First-principles data

Pt$_{2}$MoW (space group P4/mmm, #123), $\mathrm{Ag_{Pt}}$, 1 in every 16 substituted | r2SCAN | lattice constant a 3.841 Å | lattice constant c 4.138 Å | mean distance from the doped site to its 12 nearest neighbours 2.807 Å | change in volume per atom 0.325 %
Ga$_{2}$CuIr$_{2}$FeHf$_{2}$ (space group P-4m2, #115), $\mathrm{V_{Ir}}^{×}$ (site 1 of 2), supercell of 32 atoms | r2SCAN | density of states within about 0.4 eV of the Fermi level 0.487 states/eV per atom | spin polarisation near the Fermi level 8.30 % | net spin moment of the cell 2.96 μB | largest spin moment on one atom 1.378 μB
Al$_{2}$CuCo$_{3}$ (space group P4mm, #99) | HSE06 (remark: doubtful: the run may have ended in a false, metastable or unconverged electronic or spin state) | density of states within about 0.4 eV of the Fermi level 0.278 states/eV per atom | spin polarisation near the Fermi level -29.43 %
(110) chalcopyrite BeGeN$_{2}$ surface, 8.9 Å thin film | HSE06 | electron affinity 3.34 eV